1. BeO6V2 (C2/c, no. 15): PET-MAD corrected by r²SCAN, by classical dynamics mean CLTE (300 to 800 K) 25.2 10⁻⁶/K